* dissociation of adsorbed Mo(OH) into Mo* and OH* on Mo(110): harmonic transition-state theory on rev-vdW-DF2 (remark: this method missed its lab check on barriers) log10 of the rate constant of the forward reaction in s⁻¹ at 200 °C 9.8, log10 of the rate constant of the forward reaction in s⁻¹ at 300 °C 10.3, log10 of the rate constant of the forward reaction in s⁻¹ at 400 °C 10.7, base-10 logarithm of the per-site reverse rate constant in s⁻¹ at 300 °C and unit coverages 7.2
* reaction Ru(C6H6)(chd)* + O* → Ru(cyclo[CCHCHCHCHCH])(chd)* + OH* on Ru(0001), chd: 1,3-cyclohexadiene: harmonic transition-state theory on r²SCAN+rVV10//rev-vdW-DF2 (remark: the same calculation in rev-vdW-DF2 missed its lab check on barriers) common logarithm of the rate constant of the forward reaction in s⁻¹ per site, at 200 °C and unit coverages -2.6, common logarithm of the rate constant of the forward reaction in s⁻¹ per site, at 300 °C and unit coverages 0.1, common logarithm of the rate constant of the forward reaction in s⁻¹ per site, at 400 °C and unit coverages 2.0, base-10 logarithm of the per-site reverse rate constant in s⁻¹ at 300 °C and unit coverages -15.7
* CH3N(CH3)CHCHN(CH3)CH3* + O* -> CH3N(CH3)CHCN(CH3)CH3* + OH* on Co (0001): harmonic transition-state theory on r²SCAN+rVV10//rev-vdW-DF2 (remark: the same calculation in rev-vdW-DF2 missed its lab check on barriers) common logarithm of the rate constant of the forward reaction in s⁻¹ per site, at 200 °C and unit coverages 5.9, common logarithm of the rate constant of the forward reaction in s⁻¹ per site, at 300 °C and unit coverages 7.1, common logarithm of the rate constant of the forward reaction in s⁻¹ per site, at 400 °C and unit coverages 8.1, base-10 logarithm of the per-site reverse rate constant in s⁻¹ at 300 °C and unit coverages 4.8
* the reaction PH2* → PH* + H* on Rh(211): harmonic transition-state theory on optB88-vdW//rev-vdW-DF2 (remark: the same calculation in rev-vdW-DF2 missed its lab check on barriers; no saddle, as the path falls straight to the products) log10 of the rate constant of the forward reaction in s⁻¹ at 200 °C 9.5, log10 of the rate constant of the forward reaction in s⁻¹ at 300 °C 10.0, log10 of the rate constant of the forward reaction in s⁻¹ at 400 °C 10.3, base-10 logarithm of the per-site reverse rate constant in s⁻¹ at 300 °C and unit coverages -0.6
* scission of CH3CC* into CH2CC* and H* on the (100) face of the δ phase of Ni2Si terminated by Ni (axes b < a < c): harmonic transition-state theory on rev-vdW-DF2 (remark: this method missed its lab check on barriers) log10 of the rate constant of the forward reaction in s⁻¹ at 200 °C 3.2, log10 of the rate constant of the forward reaction in s⁻¹ at 300 °C 4.6, log10 of the rate constant of the forward reaction in s⁻¹ at 400 °C 5.6, base-10 logarithm of the per-site reverse rate constant in s⁻¹ at 300 °C and unit coverages 8.7
* elementary step CNH* + * → CN* + H* on Cu(111): harmonic transition-state theory on rev-vdW-DF2 (remark: this method missed its lab check on barriers) log10 of the rate constant of the forward reaction in s⁻¹ at 200 °C 3.9, log10 of the rate constant of the forward reaction in s⁻¹ at 300 °C 5.5, log10 of the rate constant of the forward reaction in s⁻¹ at 400 °C 6.6, base-10 logarithm of the per-site reverse rate constant in s⁻¹ at 300 °C and unit coverages 3.3
* cyclo[CH(SiCl3)CHCHCHCH]* decomposition to adsorbed cyclopentadienyl and SiCl3* over Si-terminated tetragonal MoSi2(112): harmonic transition-state theory on rev-vdW-DF2 (remark: this method missed its lab check on barriers; the saddle is mainly another motion than the bond's breaking) log10 of the rate constant of the forward reaction in s⁻¹ at 200 °C -3.7, log10 of the rate constant of the forward reaction in s⁻¹ at 300 °C -0.7, log10 of the rate constant of the forward reaction in s⁻¹ at 400 °C 1.5, common logarithm of the reaction probability per molecule striking the surface from the gas at 300 °C -3.6
* SiHCH3* → SiCH3* + H* step on the Si-terminated RhSi(011) slab (MnP prototype, axes b < a < c): harmonic transition-state theory on rev-vdW-DF2 (remark: this method missed its lab check on barriers) log10 of the rate constant of the forward reaction in s⁻¹ at 200 °C 9.2, log10 of the rate constant of the forward reaction in s⁻¹ at 300 °C 9.8, log10 of the rate constant of the forward reaction in s⁻¹ at 400 °C 10.3, base-10 logarithm of the per-site reverse rate constant in s⁻¹ at 300 °C and unit coverages 9.6